[r2SCAN+rVV10] rhombohedral Al2MgSe2S2 (R-3m, rhombohedral): average partial charge on magnesium by Bader partitioning = 1.71 e, average partial charge on aluminum by Bader partitioning = 2.26 e, average partial charge on selenium by Bader partitioning = -1.50 e, average partial charge on sulfur by Bader partitioning = -1.61 e
[DFT-r2SCAN] orthorhombic cesium thulium copper selenide (CsTm2Cu3Se5) (Cmcm, orthorhombic): average partial charge on cesium by Bader partitioning = 0.78 e, average partial charge on thulium by Bader partitioning = 1.88 e, average partial charge on copper by Bader partitioning = 0.37 e, average partial charge on selenium by Bader partitioning = -1.13 e
[DFT-r2SCAN] ScHf2AuN (P4/mmm): average partial charge on scandium by Bader partitioning = 1.56 e, average partial charge on hafnium by Bader partitioning = 1.58 e, average partial charge on gold by Bader partitioning = -2.62 e, average partial charge on nitrogen by Bader partitioning = -2.09 e
[DFT-r2SCAN] La5Au2Si2 (Cmce): average partial charge on lanthanum by Bader partitioning = 1.33 e, average partial charge on gold by Bader partitioning = -1.70 e, average partial charge on silicon by Bader partitioning = -1.64 e
[r2SCAN+rVV10] monoclinic Sr-Pt-Bi compound Sr3Pt2Bi4 (C2/m, monoclinic): average partial charge on strontium by Bader partitioning = 1.36 e, average partial charge on platinum by Bader partitioning = -0.93 e, average partial charge on bismuth by Bader partitioning = -0.55 e
[r2SCAN+rVV10] cubic cadmium selenide (CdSe) (Pm-3n, cubic): average partial charge on cadmium by Bader partitioning = 0.83 e, average partial charge on selenium by Bader partitioning = -0.83 e
[DFT-r2SCAN] orthorhombic V-Mo-Ru compound V4Mo3Ru (Pmmm, orthorhombic): average partial charge on vanadium by Bader partitioning = 0.77 e, average partial charge on molybdenum by Bader partitioning = -0.58 e, average partial charge on ruthenium by Bader partitioning = -1.34 e
[DFT-r2SCAN] monoclinic lithium rhodium tin oxide (Li4RhSnO6) (C2, monoclinic): average partial charge on lithium by Bader partitioning = 0.91 e, average partial charge on rhodium by Bader partitioning = 1.55 e, average partial charge on tin by Bader partitioning = 2.50 e, average partial charge on oxygen by Bader partitioning = -1.28 e